{"compound": "substitutional Mn on Al sites at the Al₃Sc(111)/TaN(0001) interface (WC-type TaN, N-terminated)", "system": "preferred site, area per solute 0.87 nm², surface cell ratio 1:4, relative rotation 0°, residual TaN strain -1.6% / -1.6%", "method": "r²SCAN", "remark": "an idealized interface, with no sites tried inside the TaN", "shortest Mn-N distance from the solute [Å]": 2.11, "shortest Mn-Al distance from the solute [Å]": 2.84, "shortest Mn-Sc distance from the solute [Å]": 2.88, "Bader charge of the Mn solute [e]": 0.33, "Hirshfeld magnetic moment of the Mn solute [μB]": 3.56, "Voronoi volume of the Mn solute [Å³]": 13.1}